Computed values

| compound | symmetry | system | theory | remark | result |
|---|---|---|---|---|---|
| NbS | P-6m2 | r2SCAN structure | HSE06 + Boltzmann transport with a constant mean free path | the same calculation in r2SCAN missed its lab check | apparent carrier concentration from the magnitude of the mean Hall coefficient at 295 K 5.90 ×10²² cm⁻³; Hall mobility per nm of mean free path at 295 K 1.31 cm²/Vs |
| the gas-phase reaction SiCl3OCH(CH3)2 → CH3CHCH2 + SiCl3OH | - | - | transition-state theory on ωB97M-V//PBE0-D3(BJ) with Lindemann falloff | this method missed its lab check on main-group rates | common logarithm of the gas-phase rate coefficient in s⁻¹ at 300 °C, N₂ pressure 100 Pa -6.4 |
| Nd:ZrO₂ in the antipolar Pbca phase, 12.5 cation% Nd, with compensating V_O on 3.12% of O sites | - | zero pressure, one Zr₂₈Nd₄O₆₂ SQS | r2SCAN+rVV10 | - | mean q_B(Nd) 2.21 e; mean q_B(Zr) 2.68 e; mean q_B(O) -1.35 e |
| amorphous HfO₂ with 6.7 F/nm² | - | ligand transfer F* + Ga(NMe2)3 → NMe2* + GaF(NMe2)2, which hands NMe2 to a top Hf atom (originally bonded to 5 F and 1 O), 1.19 nm² slab cell | r2SCAN+rVV10 | one patch of a glass that a learned potential made; the surface is metastable, as it has a lower form | nitrogen-hafnium distance in the transition-state geometry, for the bond that forms 2.12 Å; gallium-fluorine distance in the transition-state geometry, for the bond that forms 1.85 Å; gallium-nitrogen distance in the transition-state geometry, for the bond that breaks 2.91 Å; fluorine-hafnium distance in the transition-state geometry, for the bond that breaks 2.14 Å; lower limit of the imaginary vibrational frequency at the transition state 81 cm^-1 |